DFT results

formula, space group, method, N(E) within ~0.4 eV of E_F [states/eV per atom]
rhombohedral GaMg3Ca2, "R-3m, no. 166", HISS, 0.476